Computed values

Co₂SnAs (space group No. 14) | r²SCAN+rVV10 | ΔH_f -0.11 eV/atom